crystal, symmetry, functional, remark, energy of mixing from GaAl4BP6 and GaIn4BP6 in the Cm structure [meV/atom]
In2Al2GaBP6, "Cm, monoclinic", PBEsol, doubtful: the cell and its end members may not have kept one structure, -6.909
GaAl3InBP6, Cm, HSE06, doubtful: the cell and its end members may not have kept one structure, 21.26